| compound | symmetry | case | functional | remark | result |
|---|---|---|---|---|---|
| Al₄In₂N₃P₃ | P1 | neutral indium-on-aluminum antisite defect (In_Al) (site 1 of 4), simulation box of 24 atoms | r²SCAN | - | electronic density of states near the Fermi level (within about 0.4 eV) 0.089 states/eV per atom |
| La9Co2Sn3 | P-3m1 | neutral Sn vacancy (site 1 of 2), 28-atom cell | r²SCAN+rVV10 | - | electronic density of states near the Fermi level (within about 0.4 eV) 0.977 states/eV per atom |
| Mo3Ir | Pm-3n | Ga substituting for Ir, 1 in 8 | r²SCAN+SOC | - | electronic density of states near the Fermi level (within about 0.4 eV) 0.953 states/eV per atom |
| SrCuGe | P4/nmm | - | HSE | - | electronic density of states near the Fermi level (within about 0.4 eV) 0.403 states/eV per atom |
| intermetallic RhCo₃ | Pm3̄m | gold at the rhodium position (Au_Rh), site fraction 1/8 | GGA-PBEsol | - | electronic density of states near the Fermi level (within about 0.4 eV) 1.337 states/eV per atom; spin polarization near the Fermi level -37.77 %; maximum spin magnetic moment on a single atom 1.735 Bohr magnetons |
| Ti₄O₅ (titanium oxide) | I4/m | bromine at the oxygen position (Br_O) (4-fold site), site fraction 1/20 | vdW-DF3-opt2 | - | electronic density of states near the Fermi level (within about 0.4 eV) 0.431 states/eV per atom |
| VB (vanadium monoboride) | Pnma | - | r²SCAN+SOC | - | electronic density of states near the Fermi level (within about 0.4 eV) 0.277 states/eV per atom |
| intermetallic Y₄ZnAl₃ | P4/mmm | hafnium at the yttrium position (Hf_Y) (next to 4 Al and 4 Zn), 6.25% Hf doping | GGA-PBEsol | - | electronic density of states near the Fermi level (within about 0.4 eV) 0.588 states/eV per atom |
| Nb₃WS₈ (niobium tungsten sulfide) | Cm | neutral boron interstitial (Bᵢ), simulation box of 36 atoms | HSE | - | electronic density of states near the Fermi level (within about 0.4 eV) 0.325 states/eV per atom |
| TaCuGe₂ (tantalum copper germanide) | P4/nmm | neutral copper-on-tantalum antisite defect (Cu_Ta), simulation box of 32 atoms | BLYP | - | electronic density of states near the Fermi level (within about 0.4 eV) 0.255 states/eV per atom |
| Ti₆InSb₂ (titanium indium antimonide) | P6̄2m | bismuth at the antimony position (Bi_Sb), 16.7% Bi doping | optB88-vdW | - | electronic density of states near the Fermi level (within about 0.4 eV) 0.852 states/eV per atom |
| layered perovskite distrontium ruthenate | I4/mmm | - | rev-vdW-DF2 | - | electronic density of states near the Fermi level (within about 0.4 eV) 0.472 states/eV per atom |
| intermetallic Ta₃Mo₂Rh | P4/mmm | chromium at the molybdenum position (Cr_Mo), site fraction 1/8 | SOGGA | - | electronic density of states near the Fermi level (within about 0.4 eV) 0.659 states/eV per atom |
| intermetallic CaAl₄ | I4/mmm | - | r²SCAN | - | electronic density of states near the Fermi level (within about 0.4 eV) 0.302 states/eV per atom |
| MgYIr4 | F-43m | Pt substituting for Ir, 6.25% Pt | HSE | doubtful: the k-mesh, or the interpolation on it, may be too coarse | electronic density of states near the Fermi level (within about 0.4 eV) 0.567 states/eV per atom |
| intermetallic Ru₂PtAg | Cm | neutral platinum-on-silver antisite defect (Pt_Ag), simulation box of 36 atoms | GGA-PBEsol | - | electronic density of states near the Fermi level (within about 0.4 eV) 0.889 states/eV per atom |
| intermetallic VCrPd₁₄ | P4/mmm | neutral missing palladium atom (Va_Pd) (site 4 of 5), simulation box of 32 atoms | HSE | - | electronic density of states near the Fermi level (within about 0.4 eV) 0.588 states/eV per atom; spin polarization near the Fermi level 39.46 %; maximum spin magnetic moment on a single atom 3.444 Bohr magnetons |
| NbZrCN | Pmm2 | selenium at the nitrogen position (Se_N) (next to 4 Nb and 2 Zr), site fraction 1/8 | MS-B86bl | - | electronic density of states near the Fermi level (within about 0.4 eV) 0.273 states/eV per atom |
| intermetallic Sr₃Cu₂Sn₇ | P2/m | neutral missing tin atom (v_Sn) (site 3 of 4), simulation box of 24 atoms | HSE | - | electronic density of states near the Fermi level (within about 0.4 eV) 0.326 states/eV per atom |
| intermetallic Mg₅Au₆Ga | C2/m | neutral missing magnesium atom (v_Mg) (next to 8 Au and 6 Mg), simulation box of 24 atoms | revTPSS | doubtful | electronic density of states near the Fermi level (within about 0.4 eV) 0.313 states/eV per atom |
| intermetallic Cu₃Ag₆Pd₃Sn₄ | Cm | - | GGA-PBEsol | - | electronic density of states near the Fermi level (within about 0.4 eV) 0.341 states/eV per atom; enthalpy of mixing ΔH_mix from the Pmm2 end members Cu₃Ag₃Sn₂ and Ag₃Pd₃Sn₂ -14.31 meV/atom |
| Pd₇SiAl₈ | Fd3̄m | two widely spaced dopants | vdW-DF3-opt1 | - | electronic density of states near the Fermi level (within about 0.4 eV) 0.274 states/eV per atom |
| rhombohedral molybdenum diboride | - | nickel at the molybdenum position (Ni_Mo), site fraction 1/8 | r²SCAN | - | electronic density of states near the Fermi level (within about 0.4 eV) 0.351 states/eV per atom |
| FeAl | Imma | neutral Al vacancy, 36-atom cell | GGA-PBEsol | - | electronic density of states near the Fermi level (within about 0.4 eV) 0.835 states/eV per atom; spin polarization near the Fermi level -29.31 %; total spin magnetic moment of the cell 31.81 Bohr magnetons; maximum spin magnetic moment on a single atom 2.146 Bohr magnetons |
| potarite (PdHg) | P4/mmm | - | HSE | - | electronic density of states near the Fermi level (within about 0.4 eV) 0.238 states/eV per atom |
| Y₈CP₃S₄ | R3̄m | boron at the sulfur position (B_S) (site 1 of 2), site fraction 1/8 | vdW-DF3-opt1 | - | electronic density of states near the Fermi level (within about 0.4 eV) 0.244 states/eV per atom |
| La3Ni2O6 | I4/mmm | F substituting for O (4-fold site), 1 in 18 | GGA-PBEsol | - | electronic density of states near the Fermi level (within about 0.4 eV) 0.268 states/eV per atom; spin polarization near the Fermi level -20.95 %; total spin magnetic moment of the cell 1.908 Bohr magnetons; maximum spin magnetic moment on a single atom 0.298 Bohr magnetons |
| ZrTaIr6 | P4/mmm | neutral Zr-on-Ir antisite (site 1 of 2), 32-atom cell | rev-vdW-DF2 | - | electronic density of states near the Fermi level (within about 0.4 eV) 0.575 states/eV per atom |
| C11b PdTi₂ | - | platinum at the palladium position (Pt_Pd), 11.1% Pt doping | HSE | - | electronic density of states near the Fermi level (within about 0.4 eV) 0.499 states/eV per atom |
| KV₅S₈ (potassium vanadium sulfide) | C2/m | neutral missing sulfur atom (Va_S) (site 1 of 4), simulation box of 28 atoms | GGA-PBEsol | - | electronic density of states near the Fermi level (within about 0.4 eV) 0.648 states/eV per atom; spin polarization near the Fermi level -2.11 %; total spin magnetic moment of the cell 0.969 Bohr magnetons; maximum spin magnetic moment on a single atom 0.593 Bohr magnetons |
| Sc4As3Se | Pm-3m | neutral O interstitial, 32-atom cell | GGA-PBEsol | - | electronic density of states near the Fermi level (within about 0.4 eV) 0.218 states/eV per atom |
| AgTlS₂ (silver thallium sulfide) | C2/m | - | r²SCAN | - | electronic density of states near the Fermi level (within about 0.4 eV) 0.397 states/eV per atom |